Computed values

At the HSE06 level, a V(O) center in glassy Al0.4O0.6 (average over sites) (remark: this method missed its lab check; a learned potential made the glass) shows a -1 → 0 charge transition level above the valence band top, atoms fixed in the relaxed structure of charge state -1 of 3.91 eV, a vertical charge transition level below the CBM, charge -1 to 0 of 1.57 eV, a -2 → -1 charge transition level above the valence band top, atoms fixed in the relaxed structure of charge state -2 of 3.27 eV and a vertical charge transition level below the CBM, charge -2 to -1 of 2.21 eV. According to HSE06, a Br(i) center in glassy Hf0.3333O0.6667 (average over sites) (remark: this method missed its lab check; a learned potential made the glass) has a +1 → 0 charge transition level above the valence band top, atoms fixed in the relaxed structure of charge state +1 of 5.13 eV, a vertical charge transition level below the CBM, charge +1 to 0 of 0.46 eV, a 0 → +1 charge transition level above the valence band top, atoms fixed in the relaxed structure of charge state 0 of 0.26 eV, a vertical charge transition level below the CBM, charge 0 to +1 of 5.30 eV, a 0 → -1 charge transition level above the valence band top, atoms fixed in the relaxed structure of charge state 0 of 3.18 eV and a vertical charge transition level below the CBM, charge 0 to -1 of 2.43 eV. According to HSE06, a Ta(Si) center in glassy N0.5714Si0.4286 (average over sites) (remark: this method missed its lab check in oxides; a learned potential made the glass; only 3 of 6 sites gave a value) has a 0 → -1 charge transition level above the valence band top, atoms fixed in the relaxed structure of charge state 0 of 3.28 eV and a vertical charge transition level below the CBM, charge 0 to -1 of 0.88 eV.